HSE06 band edges on the r2SCAN+rVV10 line-up predicts that a ferroelectric orthorhombic (Pca2_1) Hf0.5Zr0.5O2 (001) film sandwiched between short-circuited LaO-terminated LaNiO3(001) electrodes (8 cation planes thick, ordered alloy, cubic perovskite LaNiO3 strained to fit the film, abrupt single-domain model, polarization counted from cubic fluorite) (remark: this method missed its lab check; the electrode is strained by up to 6.2%; an electrode reconstructed) has a conduction-band offset from the electrode Fermi level (P away from the interface) of 3.36 eV, an electron barrier height for polarization directed toward the interface of 3.03 eV, a hole injection barrier at the electrode from which the polarization points away of 2.38 eV and a hole Schottky barrier height with polarization pointing toward the interface of 2.70 eV.